Computed values

- Zn at the Σ3 (112)[1-10] symmetric tilt grain boundary in fcc Rh, substituting on the most open Rh site, one solute atom per 0.71 nm²: r2SCAN (remark: this method missed its lab check) solute segregation energy, referenced to a substitutional site in bulk Rh (negative values favour segregation) -0.04 eV